Relaxed structures from a DFT study of interstitial Ru in MgZnO2 (Pmc21)

They can include metastable forms and reference structures, such as a clean host or a free molecule. Learned potentials proposed many of the starting structures, and made any amorphous part.

A periodic cell (Mg16O32RuZn16, charge +2), relaxed in HSE06 with forces of up to 0.17 eV/Å left:
65
Lattice="-6.5291 5.614 5.1527 -6.5291 5.614 -5.1527 -6.5291 -5.614 5.1527" pbc="T T T"
Mg -6.527 4.753 -2.701
O -9.809 6.534 -2.054
O -8.098 3.75 -1.951
O -4.957 3.749 -1.951
Ru -6.529 2.822 -0.788
Mg -9.844 6.616 -0.08
Zn -11.43 9.406 -0.085
Mg -9.78 0.966 -0.015
Mg -3.274 0.968 -0.015
Zn -11.489 3.734 -0.009
Mg -6.527 0.628 0.17
Zn -8.453 3.906 0.159
Zn -4.602 3.909 0.166
O -8.06 1.902 0.467
O -4.994 1.902 0.466
O -6.527 4.605 0.487
O -11.455 7.533 0.522
O -13.055 10.341 0.51
O -11.413 1.869 0.564
O -13.056 4.753 0.591
O -9.966 4.807 0.667
Mg -9.804 -0.969 2.539
Mg -3.25 -0.968 2.538
Zn -14.682 1.895 2.546
Zn -11.431 1.894 2.547
Zn -8.148 1.872 2.535
Zn -4.906 1.872 2.535
Mg -6.527 4.657 2.52
Zn -14.759 7.455 2.462
Zn -11.353 7.456 2.461
Mg -6.527 -1.058 2.64
Mg -16.264 4.694 2.638
Mg -13.056 4.684 2.566
Mg -9.848 4.693 2.637
O -13.056 0.944 3.135
O -9.775 0.92 3.098
O -6.527 0.882 3.064
O -8.177 3.758 3.06
O -4.877 3.758 3.059
O -8.204 -1.893 3.173
O -4.849 -1.893 3.173
O -14.659 3.759 3.18
O -11.453 3.759 3.18
O -16.308 6.56 3.183
O -9.805 6.559 3.183
O -13.056 6.591 3.261
Mg -6.527 -4.626 5.083
Zn -8.093 -1.881 5.143
Mg -13.056 0.936 5.097
Mg -9.738 1.003 5.073
Mg -6.527 0.977 5.062
Zn -8.153 3.792 5.067
Zn -14.716 3.65 5.151
Zn -11.395 3.65 5.151
O -8.17 -3.745 5.717
O -14.713 1.775 5.71
O -11.398 1.775 5.709
O -8.128 1.919 5.675
O -16.315 4.692 5.718
O -9.797 4.692 5.717
O -9.614 -0.807 5.819
O -13.056 4.457 5.842
Zn -14.693 1.851 7.692
Zn -11.419 1.85 7.692
O -13.056 0.908 8.263

A periodic cell (Mg16O32RuZn16, charge +4, atomic moments summing to 1.9 μB), relaxed in r2SCAN with forces of up to 0.48 eV/Å left:
65
Lattice="-6.5291 5.614 5.1527 -6.5291 5.614 -5.1527 -6.5291 -5.614 5.1527" pbc="T T T"
Mg -6.541 4.669 -2.572
O -4.916 3.722 -2.058
O -8.176 3.742 -2.044
O -9.754 6.512 -1.867
Zn -11.454 3.747 -0.078
Zn -8.179 3.724 -0.077
Zn -4.894 3.743 -0.073
Mg -3.261 0.958 -0.015
Zn -11.45 9.381 0.002
Mg -9.837 6.448 0.088
O -8.177 1.74 0.485
O -13.084 4.753 0.457
O -9.813 4.566 0.61
O -6.542 4.56 0.605
O -11.45 7.483 0.59
O -13.036 10.336 0.617
O -11.65 1.979 0.708
O -4.729 1.966 0.701
Mg -10.001 1.127 0.79
Mg -6.367 1.094 0.836
Zn -14.766 7.642 2.282
Mg -13.011 4.612 2.386
Mg -6.564 -1.063 2.602
Mg -9.781 -1.047 2.578
Mg -3.283 -0.94 2.579
Zn -14.711 1.765 2.555
Mg -9.821 4.624 2.576
Mg -6.531 4.632 2.57
Zn -11.435 7.473 2.574
Zn -11.67 1.964 2.698
Zn -4.68 1.978 2.69
Zn -8.177 1.93 2.79
O -9.869 0.93 2.904
O -6.487 0.926 2.92
O -8.181 -1.948 3.116
O -4.897 -1.898 3.099
O -11.475 3.801 3.208
O -8.173 3.778 3.165
O -4.876 3.809 3.208
O -13.327 6.439 3.21
O -16.147 6.467 3.201
O -9.874 6.49 3.177
O -13.139 0.896 3.288
O -14.711 3.959 3.261
Ru -14.681 5.726 4.374
Mg -9.852 0.981 4.985
Mg -6.506 0.984 4.993
Mg -6.577 -4.65 5.133
Zn -8.185 -1.875 5.107
Mg -13.044 0.831 5.246
Zn -11.425 3.756 5.164
Zn -8.169 3.848 5.153
Zn -14.67 3.362 5.256
O -8.18 1.874 5.505
O -9.803 -0.859 5.611
O -16.112 4.81 5.628
O -11.431 1.86 5.744
O -13.242 4.771 5.663
O -8.184 -3.721 5.775
O -14.707 1.639 5.847
O -9.831 4.716 5.768
Mg -9.874 -0.963 7.549
Zn -11.413 1.84 7.743
Zn -14.71 1.753 7.829
O -13.016 0.883 8.326

A periodic cell (Mg16O32RuZn16, charge +2), relaxed in DD-RSH-CAM with forces of up to 0.26 eV/Å left:
65
Lattice="-6.5291 5.614 5.1527 -6.5291 5.614 -5.1527 -6.5291 -5.614 5.1527" pbc="T T T"
Mg -6.526 4.761 -2.699
O -9.809 6.531 -2.044
O -8.087 3.743 -1.946
O -4.964 3.744 -1.949
Ru -6.519 2.826 -0.792
Mg -9.839 6.608 -0.072
Zn -11.426 9.403 -0.084
Mg -9.781 0.962 -0.022
Mg -3.273 0.961 -0.023
Zn -11.488 3.738 -0.014
Mg -6.526 0.629 0.153
Zn -8.445 3.902 0.168
Zn -4.614 3.901 0.17
O -8.054 1.902 0.462
O -4.998 1.9 0.466
O -6.528 4.594 0.487
O -11.451 7.525 0.516
O -13.056 10.335 0.517
O -11.411 1.867 0.56
O -13.057 4.745 0.599
O -9.964 4.803 0.665
Mg -9.803 -0.96 2.541
Mg -3.25 -0.962 2.542
Zn -14.685 1.89 2.547
Zn -11.426 1.89 2.546
Zn -8.149 1.872 2.54
Zn -4.905 1.871 2.543
Mg -6.528 4.668 2.52
Zn -14.763 7.455 2.46
Zn -11.349 7.455 2.461
Mg -6.527 -1.04 2.628
Mg -16.26 4.698 2.629
Mg -13.056 4.69 2.567
Mg -9.851 4.698 2.63
O -13.056 0.944 3.138
O -9.773 0.918 3.109
O -6.527 0.889 3.078
O -8.177 3.766 3.055
O -4.878 3.767 3.053
O -8.198 -1.883 3.162
O -4.856 -1.884 3.162
O -14.658 3.762 3.174
O -11.454 3.762 3.175
O -16.31 6.555 3.182
O -9.801 6.555 3.181
O -13.057 6.606 3.255
Mg -6.527 -4.634 5.095
Zn -8.098 -1.876 5.138
Mg -13.056 0.929 5.094
Mg -9.744 0.994 5.08
Mg -6.527 0.966 5.073
Zn -8.157 3.788 5.069
Zn -14.715 3.653 5.15
Zn -11.396 3.652 5.151
O -8.173 -3.747 5.713
O -14.708 1.775 5.709
O -11.404 1.775 5.709
O -8.132 1.91 5.668
O -16.315 4.696 5.725
O -9.796 4.695 5.726
O -9.622 -0.813 5.816
O -13.056 4.472 5.834
Zn -14.689 1.85 7.698
Zn -11.422 1.85 7.698
O -13.056 0.906 8.277

A periodic cell (Mg16O32RuZn16, charge +3, atomic moments summing to 1 μB), relaxed in r2SCAN with forces of up to 0.14 eV/Å left:
65
Lattice="-6.5291 5.614 5.1527 -6.5291 5.614 -5.1527 -6.5291 -5.614 5.1527" pbc="T T T"
Mg -6.581 4.771 -2.489
O -9.814 6.467 -2.106
O -8.194 3.752 -1.983
O -4.911 3.972 -1.888
Zn -11.448 3.629 -0.213
Mg -9.758 6.578 -0.161
Mg -9.809 0.941 -0.002
Mg -6.528 1.051 0.001
Mg -3.298 1.053 0.004
Zn -8.223 3.777 0.025
Zn -11.445 9.408 -0.007
Zn -4.91 3.839 0.09
O -11.442 1.863 0.536
O -8.19 1.89 0.53
O -4.913 1.931 0.56
O -6.6 4.723 0.592
O -9.964 4.757 0.645
O -11.441 7.363 0.61
O -12.925 4.757 0.656
O -13.017 10.331 0.703
Ru -11.438 5.54 1.811
Mg -6.574 -0.991 2.415
Mg -3.255 -0.992 2.417
Zn -14.72 1.855 2.506
Zn -11.44 1.885 2.506
Zn -8.157 1.859 2.507
Zn -4.912 1.867 2.553
Mg -6.514 4.655 2.553
Zn -14.701 7.471 2.587
Zn -11.441 7.867 2.626
Mg -9.773 -0.842 2.659
O -4.915 -1.872 2.988
O -6.538 0.852 3.051
O -11.443 3.824 3.112
O -12.92 6.477 3.101
O -9.959 6.477 3.102
O -8.162 -1.862 3.169
O -13.077 1.033 3.191
O -9.802 1.033 3.189
O -4.915 3.725 3.191
O -16.307 6.51 3.185
O -14.901 3.64 3.264
O -7.985 3.645 3.266
Mg -13.259 4.522 3.294
Mg -9.63 4.521 3.312
Mg -6.596 0.964 4.996
Mg -6.544 -4.674 5.148
Zn -8.131 -1.836 5.176
Mg -13.085 0.981 5.157
Mg -9.797 0.983 5.156
Zn -14.914 3.651 5.254
Zn -11.447 3.682 5.267
Zn -7.97 3.659 5.258
O -13.135 4.688 5.492
O -9.754 4.688 5.493
O -8.164 -3.724 5.68
O -9.753 -0.888 5.748
O -11.441 1.842 5.75
O -14.738 1.812 5.779
O -8.145 1.817 5.779
O -16.397 4.714 5.851
Mg -9.843 -0.96 7.709
Zn -11.437 1.79 7.737
Zn -14.706 1.857 7.74
O -13.099 0.897 8.336
